formula, symmetry, case, method, result
MgCaO₂, "Pmn2₁, orthorhombic", -, r2SCAN, volumetric mass density 3.16 g/cm^3; ΔE vs. competing phases 74 meV atom⁻¹
Ti2WO6, P21/c, -, r²SCAN+U, volumetric mass density 6.37 g/cm^3; ΔE vs. competing phases 14 meV atom⁻¹
Bi₄Sn₃Ba₃, "Cm, monoclinic", -, r2SCAN, volumetric mass density 7.32 g/cm^3; ΔE vs. competing phases 72 meV atom⁻¹; atomisation energy per atom 3.12 eV atom⁻¹; N(EF) 0.35 per eV per atom
GeIr2O7, P21/c, -, r²SCAN+rVV10, volumetric mass density 9.36 g/cm^3; ΔE vs. competing phases 50 meV atom⁻¹; atomisation energy per atom 5.04 eV atom⁻¹; N(EF) 0.25 per eV per atom
SmK₃Sb₂, "P3̄m1, trigonal", without spin polarization, r²SCAN+rVV10, volumetric mass density 4.26 g/cm^3
CaCu3GeTc3O12, R-3, -, r²SCAN+U, volumetric mass density 6.38 g/cm^3; ΔE vs. competing phases 15 meV atom⁻¹
LaIn3O6, P-3m1, -, r2SCAN, volumetric mass density 6.57 g/cm^3; ΔE vs. competing phases 173 meV atom⁻¹; atomisation energy per atom 4.97 eV atom⁻¹
Ti₂NiN₃, "C2/m, monoclinic", -, r2SCAN, volumetric mass density 5.07 g/cm^3; ΔE vs. competing phases 106 meV atom⁻¹; atomisation energy per atom 5.95 eV atom⁻¹
Ru₃CrSi₂, "P3̄m1, trigonal", -, r2SCAN, volumetric mass density 9.05 g/cm^3; ΔE vs. competing phases -3 meV atom⁻¹; atomisation energy per atom 5.85 eV atom⁻¹
Nb₂Ti₃Sb, "P1̄, triclinic", -, r2SCAN, volumetric mass density 6.96 g/cm^3; ΔE vs. competing phases 7 meV atom⁻¹; atomisation energy per atom 5.20 eV atom⁻¹; N(EF) 0.99 per eV per atom
BiTa₃, "Pm3̄n, cubic", -, r²SCAN+rVV10, volumetric mass density 16.51 g/cm^3; atomisation energy per atom 6.73 eV atom⁻¹; N(EF) 0.30 per eV per atom
Ga₂SrBaSe₅, "Pbca, orthorhombic", -, r2SCAN, volumetric mass density 4.99 g/cm^3; ΔE vs. competing phases 25 meV atom⁻¹; atomisation energy per atom 3.96 eV atom⁻¹
WLiN₂, "P6₃/mmc, hexagonal", -, r2SCAN, volumetric mass density 9.37 g/cm^3; ΔE vs. competing phases 109 meV atom⁻¹; N(EF) 0.43 per eV per atom
Al₂AgCr, "Pm, monoclinic", -, r2SCAN, volumetric mass density 5.66 g/cm^3; atomisation energy per atom 3.41 eV atom⁻¹; N(EF) 0.277 per eV per atom
Zr₂Ge₃, "Imma, orthorhombic", -, r2SCAN, volumetric mass density 7.19 g/cm^3; ΔE vs. competing phases 10 meV atom⁻¹; atomisation energy per atom 5.32 eV atom⁻¹; N(EF) 0.28 per eV per atom
Tl2Cu2SiTe4, Fmm2, no spin, r²SCAN+rVV10, volumetric mass density 7.37 g/cm^3; atomisation energy per atom 3.26 eV atom⁻¹